1. MgCu₂ (110) [Fd3̄m] deposited on BaSnO₃ (110) [Pm3̄m]: r2SCAN+rVV10 with HSE06 band edges (remark: this method failed a lab check: a barrier's change between two metals on one substrate) n-type Schottky barrier height -0.395 eV, p-type Schottky barrier height 2.98 eV
2. WSi₂N₄ monolayer/IrTe₂ interface: r2SCAN+rVV10 with HSE06 band edges (remark: this method failed a lab check: a barrier's change between two contacts, against spectra) n-type Schottky barrier height 1.98 eV, p-type Schottky barrier height 0.719 eV
3. LaSb (100) [Fm3̄m] deposited on BaSnO₃ (100) [Pm3̄m]: r2SCAN+rVV10 with HSE06 band edges (remark: this method failed a lab check: a barrier's change between two metals on one substrate) n-type Schottky barrier height -0.241 eV, p-type Schottky barrier height 2.83 eV
4. FeCo (110) [Pm3̄m] deposited on KTaO₃ (110) [Pm3̄m]: r2SCAN+rVV10 with HSE06 band edges (remark: this method failed a lab check: a barrier's change between two metals on one substrate) n-type Schottky barrier height -0.194 eV, p-type Schottky barrier height 3.62 eV
5. P4/mmm TiAlN2(001) [rock salt (100)] on Pm-3m KZnF3(100): r2SCAN+rVV10 with HSE06 band edges (remark: this method failed a lab check: a barrier's change between two metals on one substrate) n-type Schottky barrier height 0.121 eV, p-type Schottky barrier height 6.26 eV
6. In (001) [I4/mmm] deposited on InSb (100) [F4̄3m]: r2SCAN+rVV10 with HSE06 band edges (remark: this method failed a lab check: a barrier's change between two metals on one substrate) n-type Schottky barrier height -0.0724 eV, p-type Schottky barrier height 0.161 eV
7. Ir(001) on HfO2(101) (tetragonal zirconia structure): r2SCAN+rVV10 with HSE06 band edges n-type Schottky barrier height 3.13 eV
8. interface between ScAs and Si (111): r2SCAN with HSE06 band edges (remark: this method failed a lab check: a barrier's change between two nitrides or other such compounds on Si or Ge) n-type Schottky barrier height 0.0771 eV, p-type Schottky barrier height 1.04 eV
9. IrO₂ (110) [P4₂/mnm] deposited on RbI (100) [Fm3̄m]: r2SCAN+rVV10 with HSE06 band edges (remark: this method failed a lab check: a barrier's change between two metals on one substrate) n-type Schottky barrier height 2.50 eV, p-type Schottky barrier height 2.11 eV
10. interface between VGe₂ and Si (110): r2SCAN with HSE06 band edges n-type Schottky barrier height 0.333 eV, p-type Schottky barrier height 0.786 eV
11. In (110) [I4/mmm] deposited on AgCd₂GaS₄ (100) [Pmn2₁]: r2SCAN+rVV10 with HSE06 band edges (remark: this method failed a lab check: a barrier's change between two metals on one substrate) n-type Schottky barrier height 0.581 eV, p-type Schottky barrier height 1.64 eV
12. Cmcm YGe(111) on Fm-3m CaS(100): r2SCAN+rVV10 with HSE06 band edges (remark: this method failed a lab check: a barrier's change between two metals on one substrate) n-type Schottky barrier height 0.780 eV, p-type Schottky barrier height 2.62 eV
13. VB₂ (101̄2) [P6/mmm] deposited on Li₃Sb (100) [Fm3̄m], fit 3: r2SCAN+rVV10 with HSE06 band edges (remark: this method failed a lab check: a barrier's change between two metals on one substrate) n-type Schottky barrier height 0.565 eV, p-type Schottky barrier height 0.463 eV
14. V₃Sn (100) [Pm3̄n] deposited on C (110) [Fd3̄m], fit 4: r2SCAN+rVV10 with HSE06 band edges (remark: this method failed a lab check: a barrier's change between two metals on one substrate) n-type Schottky barrier height 4.00 eV, p-type Schottky barrier height 1.30 eV
15. Cu₃Al (100) [Pmmn] deposited on AlSb (111)B [F4̄3m]: r2SCAN+rVV10 with HSE06 band edges (remark: this method failed a lab check: a barrier's change between two metals on one substrate) n-type Schottky barrier height 1.12 eV, p-type Schottky barrier height 0.434 eV
16. amorphous BaZrO3 on 4H-SiC: r2SCAN with hybrid band edges (remark: a learned potential made the glass; this method failed a lab check: barrier for electrons) electron injection barrier 0.273 eV
17. interface between RuAl (110) and β-gallia-type Al₂O₃ (100): r2SCAN+rVV10 with HSE06 band edges n-type Schottky barrier height 2.73 eV
18. AuSn₄ (010) [Ccce] deposited on La₂O₃ (0001) [P3̄m1], fit 2: r2SCAN+rVV10 with HSE06 band edges (remark: this method failed a lab check: a barrier's change between two metals on one substrate) n-type Schottky barrier height 2.17 eV, p-type Schottky barrier height 3.10 eV
19. interface between TaC and ZnTe (110): r2SCAN with HSE06 band edges (remark: this method failed a lab check: a barrier's change between two contacts on one III–V crystal; this method failed a lab check: a barrier's change between two nitrides or other such compounds on Si or Ge) n-type Schottky barrier height 1.33 eV, p-type Schottky barrier height 0.632 eV
20. NiAl (110) [Pm3̄m] deposited on CaO (100) [Fm3̄m]: r2SCAN+rVV10 with HSE06 band edges (remark: this method failed a lab check: a barrier's change between two metals on one substrate) n-type Schottky barrier height 2.43 eV, p-type Schottky barrier height 2.88 eV
21. MoO₂ (100) [P4₂/mnm] deposited on MgI₂ (0001) [P3̄m1], fit 2: r2SCAN+rVV10 with HSE06 band edges (remark: this method failed a lab check: a barrier's change between two metals on one substrate) n-type Schottky barrier height 2.92 eV, p-type Schottky barrier height 1.21 eV
22. Ru2Si on CdSe(10-10): r2SCAN with HSE06 band edges (remark: this method failed a lab check: a barrier's change between two contacts on one III–V crystal; this method failed a lab check: a barrier's change between two nitrides or other such compounds on Si or Ge) n-type Schottky barrier height 0.134 eV, p-type Schottky barrier height 1.28 eV
23. CoSi₂ (110) [Fm3̄m] deposited on SrO (100) [Fm3̄m], fit 2: r2SCAN+rVV10 with HSE06 band edges (remark: this method failed a lab check: a barrier's change between two metals on one substrate) n-type Schottky barrier height 2.54 eV, p-type Schottky barrier height 2.23 eV
24. NbSe₂ (0001) [P6₃/mmc] deposited on ZrO₂ (001) [P4₂/nmc]: r2SCAN+rVV10 with HSE06 band edges (remark: this method failed a lab check: a barrier's change between two metals on one substrate) n-type Schottky barrier height 2.72 eV, p-type Schottky barrier height 2.97 eV